Calculated properties

formula; space group; case; functional; remark; result
KPtIn₆; P4/mmm, no. 123; (112) surface plane; r2SCAN meta-GGA; -; γ_surf 0.63 J m⁻²
Th2In; I4/mcm; (332) surface; r2SCAN meta-GGA; -; workfunction 3.53 eV
SrZn₅; P6/mmm, no. 191; (213̄1) surface plane; r2SCAN meta-GGA; -; γ_surf 0.95 J m⁻²
Hf2Mn3Ir; P63/mmc; -; r2SCAN meta-GGA; the magnetic order is undecided; total magnetic moment per atom 0.00 μB per atom
Mg3Si4O10(O2); Cc; -; r2SCAN meta-GGA; -; total magnetic moment per atom 0.00 μB per atom
KSrNb2O6; P4/mmm; -; r2SCAN meta-GGA; -; "ρ_calc 5.24 g/cm3; energy above the lowest-energy combination of other phases -17 meV atom⁻¹; energy of cohesion 6.24 eV atom⁻¹; D(EF) 0.18 per eV per atom"
Ca₂BN; P2₁/c, no. 14; temperature: 300; HSE06 hybrid DFT; -; "HSE06-BTE ratio of four-phonon to total scattering for heat-conducting modes at T = 300 K 4.0 %; thermal-conductivity-weighted median phonon mean free path at 300 K from HSE06 BTE calculations 22.5 nm"
SrGa4O7; C2/c; -; r²SCAN0; -; enthalpy of formation -2.36 eV atom⁻¹
1T-IrTe₂; -; (0001) surface plane; r²SCAN+rVV10; -; γ_surf 0.41 J m⁻²
GdY₃V₄O₁₆; C222, no. 21; -; r²SCAN+U; the magnetic order is undecided; "maximum local magnetic moment 6.88 μB; saturation magnetisation μ_0M_s 0.25 T; energy of the lowest non-ferromagnetic order relative to the ferromagnetic state 0.0 meV per magnetic atom"
ordered MgGe₀.₅Si₀.₅P₂; I4̄, no. 82; -; r²SCAN, Reuss's bound at 300 K; -; Reuss bulk modulus KR at 300 K (r2SCAN) 72.5 GPa
YMn₄Ga₄Al₄; I4/mmm, no. 139; -; r2SCAN meta-GGA; -; incompressibility 82 GPa